DFT results

We ran r2SCAN+rVV10 on Na2SeI6 (R-3, rhombohedral) and found that its distance to the next valence band is 0.00 eV.
When SrPdSb (P63/mmc) is calculated with r2SCAN+rVV10, the shear modulus is 24.1 GPa, the Young's modulus is 64.0 GPa, the Poisson ratio is 0.33, the density is 6.49 g/cm³, the hydrostatic bulk modulus is 56.3 GPa and the universal anisotropy index is 0.63.
We ran r2SCAN+rVV10 on CHKN4O (P2_1/c, monoclinic) and found that its bulk modulus is 17 GPa.
When La2Cu3Ge (Fmmm, orthorhombic) is calculated with DFT-r2SCAN, the mean Bader charge (La) is 1.49 e, the mean Bader charge (Cu) is -0.62 e and the mean Bader charge (Ge) is -1.14 e.